First-principles data

According to HSE06, neutral S_{i} in K2HSBr (P2_1/m, no. 11) (40-atom cell) has a largest shift of a host atom of 0.854 Å.